Calculated properties

Task: estimate the PET-OMat-S (machine-learned potential) result for Ba4SSe3 (space group P4/mmm, no. 123).
Answer: shear modulus (VRH average) 21.46 GPa, aggregate Young's modulus Y (VRH) 53.80 GPa, elastic stiffness c11 63.30 GPa, elastic stiffness c12 31.55 GPa, elastic stiffness c13 14.14 GPa and elastic stiffness c33 80.95 GPa

Task: estimate the r2SCAN result for InSe (space group Pnnm, no. 58).
Answer: shear modulus (VRH average) 17.80 GPa, aggregate Young's modulus Y (VRH) 43.20 GPa, highest zone-center phonon frequency of the computed cell 235.1 cm^-1, Poisson's ratio (Voigt–Reuss–Hill average) 0.213, polycrystalline longitudinal elastic wave velocity vl 2.899 km/s and transverse acoustic velocity vT in polycrystalline form 1.750 km/s